Within B2GP-PLYP-D3(BJ)//ωB97X-D3(BJ), the gas-phase dissociation SiMe(OMe) → SiMe + OCH3 (remark: not checked against measurements) is found to have a bond dissociation energy (BDE) at 0 K of 4.71 eV.

A C atom (in C3H10N, which has no bond to the surface; bonded to 3 H and N; one of 3 alike) of reacted NMe3 (turned into C3H10N (with H from the slab, with no bond to the surface)) on amorphous SiO2 with 4.1 OH per nm² (coverage 0.69 per nm²) was studied in PBEsol ΔSCF on r2SCAN+rVV10 geometries (remark: not checked against measurements; one small patch, and a learned potential made the glass; the surface is metastable, as it has a lower form; other products may be lower), where its core-level C 1s binding-energy shift (relative to C bonded to 3 H and N in gaseous NMe3) equals 0.87 eV.

Within DFT-LDA, B-doped wurtzite AlN with B on 25% of cation sites (stress-free, one quasi-random Al36B12N48 cell) (remark: the same calculation in r2SCAN+rVV10 missed its lab check) is found to have an ion-clamped dielectric constant perpendicular to c of 4.65 and an ε_∞ parallel to c of 4.89.

A carbon interstitial defect (Cᵢ) in zincblende Si₀.₅Ge₀.₅ (F4̄3m, cubic) (an ordered alloy, in the lowest form on its migration path) was studied in r²SCAN (remark: not checked against measurements), where its algebraically smallest eigenvalue of P_ij, the elastic dipole tensor, in the 0 charge state (positive if the crystal expands) equals -5.0 eV, its P_2 (q = 0), elastic dipole tensor eigenvalue with P_1 ≤ P_2 ≤ P_3 (positive for expansion) equals 5.0 eV and its P_1 in the 0 charge state (elastic dipole principal values ordered P_1 ≥ P_2 ≥ P_3, positive for dilatation of the crystal) equals 15.2 eV.

Within HSE, HfO₂ in the tetragonal P42/nmc phase with 3.12% gadolinium and 3.12% tantalum substitution on the cation sublattice (stress-free, one quasi-random Hf30GdTaO64 cell) (remark: not checked against measurements; the tetragonal cell is distorted, and is tetragonal only on average; the cell is held, and may deform if free) is found to have a one third of the trace of the optical dielectric tensor of 4.45.

Within transition-state theory on rev-vdW-DF2//r2SCAN+rVV10, the reaction N-H* + MoO2Cl2 → N-MoO2Cl* + HCl at a full inhibitor layer of benzotriazole (bound by benzotriazole + NH2* → C6H4N3* + NH3; 3.4 per nm²) on amorphous Si₃N₄ surface with 4.3 NH₂ nm⁻² and 4.3 NH nm⁻² (1.16 nm² cell, gas at 10 Pa) (remark: not checked against measurements; a higher saddle may lie on the way; an unconfirmed saddle; its edge-sharing tetrahedra may be unusually reactive; one patch of a glass that a learned potential made; other bonds change too; the by-product is still bonded; the slab has a lower form; with estimated vibrations) is found to have a log₁₀ of the net reaction rate per surface site (s⁻¹) at 250 °C, side reactions ignored of -11.0, a log₁₀ of the net reaction rate per surface site (s⁻¹) at 400 °C, side reactions ignored of -8.7 and a log₁₀ of the net reaction rate per surface site (s⁻¹) at 550 °C, side reactions ignored of -7.2.

the oxidation of GeH₃–SiH₃ (SiGe model cluster) at the Ge–Si bond by CH3COOOH(aq) (3 further explicit waters, etchant at 1 mol/L, one-step oxidation) was studied in B3LYP-D4/C-PCM (remark: this method missed its lab check; ωB97M-V's barriers for Ge and SiGe are far above those from measured etch rates), where its free energy rise between the two structures that determine the ωB97M-V barrier (25 °C) equals 102.9 kJ mol⁻¹.

Within detailed balance with unit sticking on r2SCAN+rVV10//rev-vdW-DF2, SiH₃OC(CH₃)(CHC(CH₃)(O)) on the (111) surface of nickel (remark: the same calculation in rev-vdW-DF2 missed its lab check on binding energies; a lower, chelated state may have been missed; some starts fell apart, so it may be short-lived) is found to have a log10(k_d/s⁻¹) for desorption at 200 °C of 7.4, a log10(k_d/s⁻¹) for desorption at 300 °C of 9.0 and a log10(k_d/s⁻¹) for desorption at 400 °C of 10.2.

The reaction Hf(NMe2)4 → Hf(NMe2)3* + NMe2* (Hf(NMe2)4 = tetrakis(dimethylamido)hafnium) at a full inhibitor layer of ethanol (bound by EtOH → C2H5O* + ½ H2; 5.4 per nm²), less one molecule per cell, on bare Co(0001) (1.47 nm² cell, gas at 10 Pa) was studied in transition-state theory on rev-vdW-DF2//r2SCAN+rVV10 (remark: not checked against measurements; an unconfirmed saddle; the product can fall back, so it assumes a further step that takes 1 s; the reference layer relaxed to a lower form; with estimated vibrations), where its log₁₀ of the net reaction rate per surface site (s⁻¹) at 150 °C, side reactions ignored equals -36.4, its log₁₀ of the net reaction rate per surface site (s⁻¹) at 250 °C, side reactions ignored equals -33.0 and its log₁₀ of the net reaction rate per surface site (s⁻¹) at 350 °C, side reactions ignored equals -30.6.

Within r2SCAN ΔSCF, the nearest metal to an H on metal at an O vacancy holding one H (charge -1; with two electrons trapped on metals) in amorphous oxide with a metal composition of In:Ga:Zn = 3:1:2 (remark: not checked against measurements; a learned potential made the glass; without the cell's charged background, about 0.2 eV higher per unit of positive charge; some sites may ionize in a larger cell; most sites are probably less stable than at charge +1) is found to have an average Zn 2p binding energy shift for 4 sites occupied by Zn, with respect to the Zn average in the defect-free film of 0.27 eV, a ΔE_B(Zn 2p) relative to the Zn average in the defect-free film (minimum of 4 Zn sites) of 0.14 eV and a Zn 2p core-level binding energy shift relative to the Zn average in the defect-free film (maximum over 4 sites where the atom is Zn) of 0.49 eV.

Within ωB97M-V/SMD//B3LYP-D4, aqueous-phase Si–N bond breaking by H₃PO₄ in silicon nitride modeled by the Si(NHSiH₃)(OH)₂-NHSiH₃ cluster (3 further explicit waters, etchant at 1 mol/L, associative path) (remark: this method missed its lab check; the change with temperature is unreliable; ωB97M-V's Si-N barriers are far below those from measured etch rates) is found to have a Δ‡G at 80 °C (greatest increase from the reactants or any preceding local minimum) of 55.5 kJ mol⁻¹, a base-10 logarithm of the per-bond Eyring rate in s⁻¹ at 80 °C and an etchant concentration of 1 mol L⁻¹ of 4.7, a Δ‡G at 160 °C (greatest increase from the reactants or any preceding local minimum) of 74.0 kJ mol⁻¹ and a base-10 logarithm of the per-bond Eyring rate in s⁻¹ at 160 °C and an etchant concentration of 1 mol L⁻¹ of 4.0.

Within ωB97X-D3(BJ), the reactant complex of the gas-phase oxidative addition Ru(tmm)(CO)2 + N2H4 → Ru(NH2)2(tmm)(CO)2 (singlet; tmm: trimethylenemethane) is found to have a length of the nitrogen–nitrogen bond that breaks during the reaction of 1.43 Å, a Mayer bond order of the breaking N–N bond of 1.07, a Ru–N distance for the shorter bond formed in the reaction of 2.19 Å, a Mayer BO of the shorter Ru-N bond created by the reaction of 0.39, a ruthenium–nitrogen distance of the longer bond formed during the reaction of 3.06 Å and a Ru–N bond order (Mayer) for the longer of the bonds formed in the reaction of 0.02.